DFT results

Within HSE06, the (11-20) surface of LiCrSe2 (P-3m1) (10.9 Å film) is found to have a net magnetization of 0.8 μB/atom.
The (11-20) surface of Co2Pd2Ni (R3m) (7.8 Å film) was studied in HSE12s (remark: doubtful: the run may have ended in a false, metastable or unconverged electronic or spin state), where its net magnetization equals 1.1 μB/atom.
Within PBEsol+SOC, the (001) face of MoCo₂ (Cmcm, No. 63) (4.1 Å thin film) is found to have a net magnetization of 0.2 μB/atom.
The (110) face of Mn₄Co₃Ni (P4/mmm, No. 123) (4.0 Å thin film) was studied in PBEsol+SOC, where its net magnetization equals 2.7 μB/atom.